DFT results

HfTa5 [Cmmm] | r²SCAN | average Hf Bader charge: 0.91 e | average Ta Bader charge: -0.18 e
Ca2AgAl6 [C2/m] | r²SCAN | E_f: -0.2 eV/atom